Calculated properties

HSE gives a (001) slab of YZr5In6 [Immm] (20.0 Å film) an average DOS within approximately ±0.2 eV of the Fermi level of 0.614 states/eV per atom. HISS predicts that Ir substituting for Co (IrCo) in MgCoGe [P4/nmm] (1 in 8) has an average DOS within approximately ±0.4 eV of the Fermi level of 0.267 states/eV per atom. r²SCAN predicts that a (110) slab of manganese gallium oxide (MnGa2O4) [C2/m] (8.6 Å film) (remark: not the ground state) has a CBM depth below vacuum of 3.86 eV. r²SCAN gives a neutral Te interstitial in Ca6LaTe8 [I4/mmm] (30-atom cell, from the pure elements) (remark: doubtful: a missing or small moment may come from starting with too little spin, or none) a formation energy E_f of 0.61 eV. r²SCAN-L gives Pt substituting for Ni (PtNi) in Ru3IrNiAl5 [P4mm] (1 in 4) an average DOS within approximately ±0.4 eV of the Fermi level of 0.484 states/eV per atom. HSE gives the (100) surface of KHS [Cmcm] (7.0 Å film) an extent of the slab's atomic coordinates along the surface normal of 6.481 angstrom and a separation of the closest pair of atoms of 1.336 angstrom. HSE06+D3(BJ) gives a neutral Ga-site vacancy (VGa) (site 6 of 6) in Ga6Se5S [P3m1] (36-atom cell) a calculated max. energy gap near EF of 0.454 eV and a calculated energy separation between the highest filled and lowest empty states of 0.000 eV. GAM gives Si substituting for C (SiC) (4-fold site) in Al6C3N2 [R-3m] (1 in 12) a substitution energy of 3.20 eV. HSE predicts that a (001) slab of Hf3TiIn [Cmcm] (4.4 Å film) (remark: doubtful: it includes the strain energy of another functional's geometry) has a specific surface energy of 1.60 J/m2. GGA-PBEsol gives Hf3GaN [Cmcm] a formation energy of -1.11 eV/atom. HSE06+D3 predicts that Bi3Sb3Se4S2Te3 [P1] has a me* of 0.15 m_e. r²SCAN-L gives Ti4TaNb3C8 [C2/m] an average DOS within approximately ±0.4 eV of the Fermi level of 0.316 states/eV per atom. r²SCAN+SOC predicts that Y substituting for La (YLa) in LaZnAl [P4/nmm] (25% Y) has an average DOS within approximately ±0.4 eV of the Fermi level of 0.736 states/eV per atom. rVV10 gives P substituting for Se (PSe) (site 5 of 5) in Hf4ZrS5Se5 [Cm] (1 in 10) a substitution energy of 1.92 eV. GGA-PBEsol gives SrSn2Se3 [P-3m1] (remark: doubtful: the gap is so narrow that the bands may be inverted) a me* of 0.15 m_e. r²SCAN gives the (110) surface of TiNbVSn [F-43m] (9.1 Å film) (remark: doubtful) a mean nearest-neighbour distance of 2.750 angstrom, an extent of the slab's atomic coordinates along the surface normal of 7.214 angstrom and a separation of the closest pair of atoms of 2.712 angstrom. r²SCAN+SOC gives Cd substituting for Al (CdAl) in MgLaPt4Al2 [R-3m] (1 in 8) (remark: doubtful: it includes the strain energy of another functional's geometry) a substitution energy of 1.62 eV. GGA-PBEsol gives Sr2Pd4P3 [I-4m2] an atomic volume of 18.5 Å³/atom. DFT-LDA predicts that a (001) film of VMo (about 12 Å thick ({100} on the underlying cubic axes), with Re for the outermost Mo) (remark: doubtful) has a vacuum work function of 4.62 eV. r²SCAN gives Sr4SiGeO8 [Cmmm] an energy relative to the composition-weighted average of Sr2SiO4 and Sr2GeO4 in their I4/mmm forms of -1.411 meV/atom. GGA-PBEsol gives a neutral Cu-on-Pt antisite in Rh2PtCuAl8 [C222] (48-atom cell) an average DOS within approximately ±0.4 eV of the Fermi level of 0.421 states/eV per atom. optB88-vdW gives an atomically thin sheet of SnPtSe4 [C2/m] (3 layers) a CBM depth below vacuum of 5.04 eV. MACE-MPA-0 (machine-learned potential) gives a neutral Cd interstitial (Cd_i) in Cd5ZnSTe5 [Pmm2] (24-atom cell, from the pure elements) a formation energy E_f of 1.35 eV. HSE predicts that a neutral La interstitial (La_i) in SrLa3Al8 [Cm] (36-atom cell) has an average DOS within approximately ±0.4 eV of the Fermi level of 0.414 states/eV per atom. SOGGA predicts that a neutral Si-site vacancy (VSi) in SrCaSi [F-43m] (24-atom cell) (remark: doubtful) has a total spin moment per cell of 0.500 Bohr magnetons and a maximum atom-resolved spin moment of 0.010 Bohr magnetons. HSE predicts that Zn substituting for Pt (ZnPt) in Ti6PtSn [Pm-3] (1 in 4) has a substitution energy of 2.67 eV. PET-OMat-S (machine-learned potential) gives Te substituting for P (TeP) in Mg2Sn2PAs3 [C2] (1 in 4) a substitution energy of -0.05 eV. PET-OMat-S (machine-learned potential) gives a neutral Al-on-Ti antisite (AlTi) (next to 1 Ag, 5 Al, 6 Cu and 4 Ti) in Ti4AgCu3Al4 [Amm2] (36-atom cell, from the pure elements) a formation energy E_f of 0.34 eV. HSE predicts that a (001) slab of YCo4Sn6 [I-42m] (9.3 Å film) has a vacuum work function of 4.73 eV. GGA-PBEsol predicts that Mn3In2Al [P2/m] has an average DOS within approximately ±0.4 eV of the Fermi level of 0.635 states/eV per atom, a near-EF spin polarization of -34.94 % and a maximum atom-resolved spin moment of 2.657 Bohr magnetons. HSE predicts that Ca2Y3LuO8 [Cm] has a calculated band gap of 4.71 eV. HSE predicts that Si substituting for N (SiN) (site 1 of 3) in Ga3AlN3P [Pm] (1 in 12) (remark: doubtful: it includes the strain energy of another functional's geometry) has a substitution energy of 4.04 eV.